Simulation summary

LDA predicts that a 2D slab of Pb4SeS3 (remark: doubtful: the cell and its end members may not have kept one structure) has an enthalpy of mixing from the two-dimensional end members PbSe and PbS of the same structure type of -0.368 meV/atom.
PET-OMAD-S (machine-learned potential) gives a 2D slab of Pb2SeS (remark: doubtful: the cell and its end members may not have kept one structure) an enthalpy of mixing from the two-dimensional end members PbSe and PbS of the same structure type of 1.976 meV/atom.
PBE gives a sheet of Pb4Se3S (remark: doubtful: the cell and its end members may not have kept one structure) an enthalpy of mixing from the two-dimensional end members PbSe and PbS of the same structure type of 6.765 meV/atom.